Simulation summary

Q: What does HSE give for Mg6Zn3CdO10 (Pm)?
A: The calculated electronic band gap is 3.96 eV.